Calculated properties

When the initial uptake of SiHCl3 with no inhibitor on bare Si(100), with buckled dimers (p(2×2)) versus amorphous Si2N2O with 1.7 NH2, 3.4 OH and 3.4 NH per nm² (10 Pa precursor partial pressure) is calculated with transition-state theory on optB88-vdW//r2SCAN+rVV10 (no better than guessing on published processes) (remark: r2SCAN+rVV10 missed its lab check on sticking probabilities; first steps on ideal surfaces, not a film's selectivity; one patch of a glass that a learned potential made; the slab has a lower form; this approach missed its lab check on selectivity), the log10 of the uptake rate on bare Si over that on Si2N2O (400 °C) is 1.1, the log10 of the uptake rate on bare Si over that on Si2N2O (500 °C) is 1.2 and the log10 of the uptake rate on bare Si over that on Si2N2O (600 °C) is 0.9.